DFT results

| Formula | Symmetry | Functional | Remark | Energy relative to the composition-weighted average of Zr3Co and Hf3Co in their Cmcm forms [meV per atom] |
|---|---|---|---|---|
| Hf5ZrCo2 | Cm | DFT (LDA) | doubtful: it includes the strain energy of another functional's geometry | 0.796 |